Simulation summary

Crystal; Space group; Method; Result
NaBaGe; Cmcm; DFT-r2SCAN; "modulus of rigidity (G) 13 GPa; Young's modulus (Y) 31 GPa"
AlCd2CuSeS3; Cm; DFT-r2SCAN; high-frequency dielectric constant ε∞ (r2SCAN) 6.10
GaSrP; Cmcm; DFT-HSE06; total magnetic moment per atom 0.00 μ_B/atom
NaSr3Be3(BO3)3F4; R3m; DFT-r2SCAN; bulk modulus B 83 GPa